Computed values

According to r2SCAN meta-GGA, Sr6MgH12Br2 (P-3, No. 147) has an optical permittivity ε_opt of 3.87, a frequency of the softest optical mode at the Brillouin-zone center of 66 1/cm, a highest phonon frequency at Γ with the non-analytical term correction of 1116 1/cm and a mean polar phonon frequency of 174 1/cm.